Computed values

formula  symmetry  method  result  experimental value
hexagonal ordered Ge₀.₅Si₀.₅As  P6₃mc, #186  r²SCAN+rVV10  density 4.40 g/cm³; cohesive energy 3.81 eV/atom  -
α-silver orthovanadate  -  r²SCAN+U  density 6.29 g/cm³; energy above competing phases -47 meV/atom  -
3R-tungsten disulphide  -  rev-vdW-DF2  density 7.62 g/cm³; energy above competing phases -892 meV/atom  density 7.73 g/cm³ (3R)
rhombohedral sodium strontium tantalum oxide (NaSrTa₂O₆)  R3̄, #148  PBEsol  density 7.55 g/cm³; states at Fermi level 0.17 per eV per atom  -
Cd3SeS2  Fdd2  r²SCAN+rVV10  density 5.09 g/cm³; energy above competing phases 5 meV/atom; cohesive energy 2.90 eV/atom  -
trigonal ordered Rb₀.₇₅K₀.₂₅BaTiNbO₆  P3m1, #156  r2SCAN  density 5.47 g/cm³; energy above competing phases 18 meV/atom; cohesive energy 6.16 eV/atom  -
SrCa3Al16O28  P2  r2SCAN  density 2.99 g/cm³; energy above competing phases 10 meV/atom; cohesive energy 6.34 eV/atom  -
MgMnSe2  P-4m2  r2SCAN  density 3.84 g/cm³; energy above competing phases 7 meV/atom; cohesive energy 3.70 eV/atom  -
Hf2B2Bi  P-6m2  r2SCAN  density 12.86 g/cm³; energy above competing phases 164 meV/atom; cohesive energy 6.06 eV/atom; states at Fermi level 0.35 per eV per atom  -
orthorhombic scandium aluminum nitride (ScAl₂N₃)  Cmc2₁, #36  r2SCAN  density 3.39 g/cm³; energy above competing phases 119 meV/atom; cohesive energy 5.96 eV/atom  -
hexagonal tin tantalum selenide (Sn₃TaSe₂)  P6₃/mmc, #194  rev-vdW-DF2  density 7.64 g/cm³; energy above competing phases 29 meV/atom; states at Fermi level 0.52 per eV per atom  -
SrTe3O8  P42/m  r²SCAN+rVV10  density 6.31 g/cm³; energy above competing phases -45 meV/atom; cohesive energy 4.30 eV/atom  -
Fe2SiO4  Pnma  r²SCAN+U  density 4.37 g/cm³; energy above competing phases -21 meV/atom  density 4.39 g/cm³ (olivine, 298 K)
tetragonal protactinium aluminum germanide (Pa₂AlGe₅)  P4/mmm, #123  r2SCAN  density 9.17 g/cm³; energy above competing phases 1 meV/atom; cohesive energy 4.87 eV/atom; states at Fermi level 0.72 per eV per atom  -
trigonal ordered NaTa₀.₅Nb₀.₅O₂  P3̄m1, #164  r2SCAN  density 7.34 g/cm³; energy above competing phases 9 meV/atom; cohesive energy 5.94 eV/atom  -
tetragonal AgInSiTe₄  I4̄, #82  r2SCAN  density 5.55 g/cm³; energy above competing phases -3 meV/atom; cohesive energy 2.98 eV/atom  -
Be2SiC2  P63mc  r2SCAN  density 2.75 g/cm³; energy above competing phases 338 meV/atom; cohesive energy 5.45 eV/atom  -
rhombohedral Bi₂Ge₃Te₆  R3̄m, #166  r²SCAN+rVV10  density 7.01 g/cm³; energy above competing phases 43 meV/atom; cohesive energy 3.07 eV/atom  density 7.15 g/cm³ (hexagonal)
tetragonal LaSbTe  P4/nmm, #129  r²SCAN+rVV10  density 6.90 g/cm³; energy above competing phases 6 meV/atom; cohesive energy 4.64 eV/atom; states at Fermi level 0.22 per eV per atom  -
rhombohedral Rb₃NaEr₂(IO₃)F₉  R3m, #160  r2SCAN  density 4.75 g/cm³; energy above competing phases 74 meV/atom  -
rhombohedral BiRu₃IrTe₃Se₄  R3, #146  optB86b-vdW  density 9.55 g/cm³; energy above competing phases 59 meV/atom  -
CaMnPH  P4/nmm  r2SCAN  density 3.34 g/cm³; energy above competing phases -43 meV/atom; cohesive energy 3.67 eV/atom  -
orthorhombic scandium indium oxide (Sc₃InO₆)  Pcca, #54  r2SCAN  density 4.70 g/cm³; energy above competing phases 19 meV/atom; cohesive energy 6.49 eV/atom  -
rhombohedral platinum telluride (Pt₂Te₃)  R3̄m, #166  r²SCAN+D4  density 10.64 g/cm³; energy above competing phases -2 meV/atom; states at Fermi level 0.26 per eV per atom  -
rhombohedral Be₂BN  R3̄m, #166  r2SCAN  density 2.42 g/cm³; energy above competing phases 125 meV/atom; cohesive energy 5.32 eV/atom; states at Fermi level 0.13 per eV per atom  -
TeSe2  P-3m1  r²SCAN+rVV10  density 5.76 g/cm³; energy above competing phases 12 meV/atom; cohesive energy 2.64 eV/atom  -
tetragonal ZrGeSb  P4/nmm, #129  vdW-DF-cx  density 7.63 g/cm³; energy above competing phases 2 meV/atom; states at Fermi level 0.33 per eV per atom  -
HfTiPt4Zn2  P4/mmm  PBEsol  density 15.72 g/cm³; energy above competing phases 11 meV/atom; states at Fermi level 0.19 per eV per atom  -
Rb4Au3Br  Im-3m  r2SCAN  density 6.00 g/cm³; energy above competing phases 32 meV/atom  -
Si7Se2  I-4m2  r²SCAN+rVV10  density 2.98 g/cm³; cohesive energy 4.45 eV/atom  -
orthorhombic rubidium palladium antimonide (RbPd₅Sb₃)  Cmcm, #63  r2SCAN  density 8.32 g/cm³; energy above competing phases -3 meV/atom; cohesive energy 3.71 eV/atom; states at Fermi level 0.39 per eV per atom  -
hexagonal intermetallic ZrZn₂  P6₃/mmc, #194  r2SCAN  density 7.40 g/cm³; cohesive energy 3.23 eV/atom; states at Fermi level 0.429 per eV per atom  ZrZn2 (cubic, Fd-3m): density 7.16 g/cm³